First-principles data

We ran WC on KNa2AuSe2 [Pnnm] (remark: doubtful: it relaxed to a cell whose proportions differ from the given one's by over 8%) and found that its volume is 25.5 Å³ per atom.